According to PBE, ordered CoGe0.5Si0.5 (C2/m) has an average volume per atom of 12.8 Å3/atom. According to PBE, the ordered Mg0.5Zn0.5O (11-20) surface (R-3m) (4.5 Å thick) has an electron affinity of 4.10 eV. At the LDA level, the wurtzite AlAs (10-10) surface (7.0 Å thick) shows an ionization energy of 5.59 eV. When AlAs (F-43m) is measured, the ionisation energy is 6 eV. At the PBEsol level, the chalcopyrite MgSiP2 (110) surface (I-42d) (8.1 Å thick) shows a specific surface energy of 0.88 J/m^2.